First-principles data

compound; case; theory; remark; result
Ru(0001)-(2×2) with 0.25 ML of O in hcp sites; "surface Ru atom (bonded to O and 9 Ru, and to Mo of the adsorbate; 1.2 Å below the adsorbate-free surface's top heavy atom) beside intact adsorbed Mo(NMe2)4, coverage 0.99 × 10¹⁴ cm⁻²"; RPBE ΔSCF on r2SCAN+rVV10 geometries; "its lab check passed, but had no case like this; partly dissociated, with a bond stretched by over 18%"; "EB(Ru 3d5/2) (EF = 0, calibrated to one experimental line) 280.15 eV; XPS chemical shift of Ru 3d5/2 from the substrate component 0.15 eV"
pristine RuAl(110); "surface Ru atom (bonded to 6 Al and 4 Ru, and to Si of the adsorbate; 0.1 Å above the adsorbate-free surface's top heavy atom; one of 2 alike) beside intact adsorbed SiF2, coverage 1.00 × 10¹⁴ cm⁻²"; r2SCAN ΔSCF on r2SCAN+rVV10 geometries; "its lab check passed, but had no case like this; its calibration, in a metal, may not carry over"; EB(Ru 3d5/2) (EF = 0, calibrated to one experimental line) 278.74 eV
bare W(110) slab; "Ru atom (in C8H10O2Ru; bonded to 6 C, and to 2 W of the surface) of reacted tricarbonyl(2,3-dimethylbutadiene)ruthenium (split into C8H10O2Ru (on W) and CO (on W)), coverage 0.88 × 10¹⁴ cm⁻²"; RPBE ΔSCF on r2SCAN+rVV10 geometries; "its lab check passed, but had no case like this; its calibration, in a metal, may not carry over; other products may be lower; less sure for a transition metal in a compound"; EB(Ru 3d5/2) (EF = 0, calibrated to one experimental line) 280.36 eV
(111) face of silicon whose topmost atoms each carry a single hydrogen atom; "Ru atom (in H2O4Ru; bonded to 4 O, and to 3 Si of the surface) of reacted RuO4 (split into Ru (on Si), 2 × OH (with H from the slab, on Si) and 2 × O (on Si)), coverage 0.87 × 10¹⁴ cm⁻²"; HSE06 ΔSCF on r2SCAN+rVV10 geometries; "its lab check passed, but had no case like this; its calibration, in a metal, may not carry over; other products may be lower; less sure, as electrons probably drifted into a level that the hole pulls down; less sure for a transition metal in a compound"; Ru 3d5/2 binding energy (referenced to the vacuum level of the adsorbate-free surface, calibrated to one measured line) 283.17 eV
pristine TiN(100); "Ru atom (in C5H5Ru; bonded to 5 C, and to N of the surface) of the adsorbed product of the step RuCp2 → Ru(C5H5)* + C5H5*, coverage 0.86 × 10¹⁴ cm⁻²"; r2SCAN ΔSCF on r2SCAN+rVV10 geometries; "its lab check passed, but had no case like this; its calibration, in a metal, may not carry over; the product may have lower forms; less sure for a transition metal in a compound"; EB(Ru 3d5/2) (EF = 0, calibrated to one experimental line) 279.59 eV